Calculated properties

HSE06 predicts that AcOCl (P4/nmm) has a computed energy gap of 5.79 eV.

HSE06 predicts that Rb₁₅Ag₈Tb₈CuCl₄₈ (R3m, #160) (remark: 4f levels left out) has a computed energy gap of 4.72 eV.